First-principles data

| crystal | system | functional | remark | result |
|---|---|---|---|---|
| amorphous In-Ga mixed oxide with a molar In-to-Ga ratio of 1:5 | Ga atom (bonded to 5 O; 3.51 Å from the defect) at an O vacancy with one H 4.1 Å away (charge +1; as H on metal; the missing O was bonded to 3 Ga; the metals nearest to the vacant site are Ga at 2.2 Å, Ga at 2.6 Å, Ga at 2.9 Å, Ga at 3.1 Å and Ga at 3.1 Å) | LAK on r2SCAN geometries | such values missed their lab check; a learned potential made the glass | ⁷¹Ga QCC (C_Q) -14.4 MHz |
| amorphous In-Ga mixed oxide with a molar In-to-Ga ratio of 1:2 | Ga atom (bonded to 6 O at 1.95 to 2.22 Å), defect-free, quenched sample 7 | r²SCAN | such values missed their lab check; a learned potential made the glass | ⁷¹Ga QCC (C_Q) 11.6 MHz; EFG tensor asymmetry 0.78 |